crystal, symmetry, method, DOS within ~0.4 eV of E_F [states/eV per atom]
Sr2ZrAlO6, #225, HISS, 0.361
K2AgCuF6, I4/mmm, hybrid DFT (HSE06), 0.236